Q: What does DFT-LDA give for cubic Fe1 Hf1 O6 Sr2 (space group Fm-3m)?
A: The magnetic moment is 0.2 μB per atom.

Q: What does r2SCAN meta-GGA give for Ir4MgZnHf2 (space group I4/mmm)?
A: The formation energy is -0.9 eV per atom.

Q: What does PBEsol+SOC give for cubic Cr1 Cu1 Pt6 (space group Fm-3m)?
A: The magnetic moment is 0.3 μB per atom.

Q: What does DFT (PBEsol) give for rhombohedral Ba1 Bi2 Hf1 O6 (space group R3)?
A: The formation energy is -2.3 eV per atom.

Q: What does r2SCAN meta-GGA give for rhombohedral As1 P1 Pb2 Rb2 (space group R3m)?
A: The hole mass (harmonic mean over directions) is 0.448 m_e.

Task: estimate the MACE-MPA-0 (machine-learned potential) result for monoclinic Ba1 O8 P2 Si1 (space group C2/m) (-1.6% biaxial strain in the (001) plane).
Answer: volume 13 Å³ per atom

Q: What does DFT (PBEsol) give for hexagonal La2 O6 Sc1 Y1 (space group P-6m2) (-2% uniaxial strain along [0001])?
A: The volume is 19 Å³ per atom.

Task: estimate the PET-OMat-S (machine-learned potential) result for monoclinic Al1 N4 Sc2 Y1 (space group Cm).
Answer: volume 12 Å³ per atom

Q: What does r2SCAN meta-GGA give for cubic Li1 Rh1 Sn1 Ti1 (space group F-43m) (on the lattice of LiZrRhSn)?
A: The computed smallest direct gap is 1.468 eV.

Task: estimate the HSE06 hybrid DFT result for monoclinic K3 Se1 Ta1 Te3 (space group Cm) (Cm order with 44% unlike pairs).
Answer: formation energy -1.0 eV per atom

Q: What does r2SCAN meta-GGA give for rhombohedral Bi1 F6 Mn1 (space group R-3) (on the lattice of BiRuF6)?
A: The density of states within about 0.2 eV of the Fermi level is 0.424 states/eV per atom, the spin polarisation near the Fermi level is 100 % and the largest spin moment on one atom is 3.788 μB.

Task: estimate the r2SCAN meta-GGA result for Ta4Co3Ir3Al6 (space group Fmm2) (Fmm2 order with 50% unlike pairs).
Answer: density 11.69 g/cm³, mean distance to the nearest neighbour 2.672 Å, lattice constant a 7.625 Å, lattice constant b 7.729 Å and lattice constant c 15.81 Å

Q: What does HSE06+D3 give for monoclinic C6H6N2O4S (space group Cc) (+1.5% shear strain between [001] and [010])?
A: The mean distance to the nearest neighbour is 1.179 Å, the shortest distance from O to its first shell of neighbours is 1.222 Å and the longest distance from O to its first shell of neighbours is 1.424 Å.

Q: What does HSE06 hybrid DFT give for rhombohedral Cu1 P1 Se1 Te1 (space group R3m)?
A: The volume is 24 Å³ per atom.

Task: estimate the sX-LDA result for rhombohedral S1 Sc2 Se2 (space group R3m).
Answer: computed band gap 2.0 eV

Q: What does PBEsol+U give for AgNiF4 (space group P21/c) (spins up-up-down-down)?
A: The density of states within about 0.4 eV of the Fermi level is 0.393 states/eV per atom and the largest spin moment on one atom is 1.849 μB.

Q: What does HSE12s give for WCrPt6 (space group Pmm2)?
A: The magnetic moment is 0.0 μB per atom.

Task: estimate the DFT (PBEsol) result for cubic iron monoaluminide (space group Pm-3m) (+3% shear strain between [001] and [110]).
Answer: magnetic moment 0.3 μB per atom

Task: estimate the DFT (PBEsol) result for tetragonal C1 Ge4 Si4 Sn1 (space group I-4m2) (+6.75% shear strain between [110] and [001]).
Answer: density of states within about 0.2 eV of the Fermi level 0.211 states/eV per atom, energy relative to the unstrained cell 16.15 meV/atom and shear stress 3.646 GPa

Task: estimate the r2SCAN meta-GGA result for monoclinic Ca1 Cs2 Mn2 Te4 (space group C2/m) (remark: not the ground state).
Answer: density 4.526 g/cm³, mean distance to the nearest neighbour 3.031 Å, lattice constant a 17.30 Å, lattice constant b 4.613 Å, lattice constant c 8.985 Å and β of the conventional cell 108.6 °

Q: What does DFT (PBEsol) give for Hg3Zn3Se4Te2 (space group Cm)?
A: The volume is 27 Å³ per atom.

Q: What does r2SCAN meta-GGA give for orthorhombic C2 N2 O1 (space group Pbca)?
A: The electron effective mass is 0.84 electron masses.

Task: estimate the r2SCAN meta-GGA result for a sheet of zirconium silicon telluride (+1% uniaxial strain along a shortest lattice vector) (remark: without LO-TO splitting).
Answer: highest zone-center phonon 339 cm⁻¹

Task: estimate the DFT (PBEsol) result for monoclinic Hf1 Ni3 Pd1 Sb4 Ti2 (space group Pm) (remark: without LO-TO splitting).
Answer: highest zone-center phonon 267 cm⁻¹